Calculated properties

NiNaS$_{2}$ (C2/c) by DFT-PBEsol → ⟨d⟩ from the S site to its 2 NNs 2.173 angstrom